Computed values

HSE06 gives the point defect Mn_Mg in zinc-blende MgS a transition level above valence band (+1/0) of 0.32 eV and a transition level below conduction band (+1/0) of 4.21 eV.
PBE0 gives W on Hf's site next to a vacancy of O in HfZrO4 [Pc] (an ordered alloy) a transition level above valence band (+4/+3) of 3.37 eV, a transition level above valence band (+3/+2) of 3.63 eV, a transition level above valence band (+2/+1) of 3.77 eV, a transition level above valence band (+1/0) of 4.16 eV and a transition level above valence band (0/-2) of 4.96 eV.
DD-RSH-CAM gives the point defect Li_Sr in antiperovskite Sr3GeO [Pnma] (Wyckoff position 8d at (0.22, 0.03, 0.72)) a transition level above valence band (0/-1) of 0.00 eV and a transition level below conduction band (0/-1) of 0.66 eV.
HSE06 gives F on Se's site in Y2MgSe4 [Fd-3m] a transition level above valence band (+1/0) of 2.13 eV and a transition level below conduction band (+1/0) of 0.04 eV.